Simulation summary

calcite-type InBO3 (R-3c) / r²SCAN / one-dimensional rms displacement of In atoms at 0 K 0.032 Å / one-dimensional rms displacement of B atoms at 0 K 0.051 Å / one-dimensional rms displacement of O atoms at 0 K 0.054 Å
Ag4(SO4)Te (P2_13) / r²SCAN / maximum longitudinal piezoelectric coefficient e_33* 0.05 C m⁻² / longitudinal d_max 1.6 pC/N / maximum shear piezoelectric charge constant 2.8 pC/N / absolute hydrostatic piezoelectric constant d_h 0.0 pC/N / maximum longitudinal piezoelectric voltage coefficient 15.6 mV m/N / maximum k_t² 0.0 %